{"formula": "Fe₂Pt", "sg": "Fd3̄m", "xc": "PBEsol+SOC", "calculated band gap [eV]": 0.00}
{"formula": "ordered BeS₀.₅Se₀.₅", "sg": "I4̄2d", "case": "uniaxial [100] strain of +1.6%", "xc": "HSE", "calculated band gap [eV]": 3.65}